DFT results

A (010)-oriented slab of platinum monogermanide (thickness ~7 Å, Pd replacing the outermost Pt atoms) was studied in DFT-PBE, where its near-Fermi-level density of states (DOS, window half-width ≈ 0.2 eV) equals 0.409 states/eV per atom.
Within PET-MAD-S 1.6+D3(BJ) (machine-learned potential), monoclinic AlGaYN₃ (Cc) is found to have a formation energy per atom of -1.4 eV atom⁻¹.
Within HSE06@PBE, the (112̄0) facet of hexagonal lithium phosphide (P6₃/mmc) (film thickness 6.3 Å) is found to have a calculated energy gap of 1.6 eV.
Within HSE06@PBE, the (100) facet of tetragonal Al₃PAs₂ (I4̄m2) (film thickness 4.0 Å) is found to have an IP of 6.2 eV.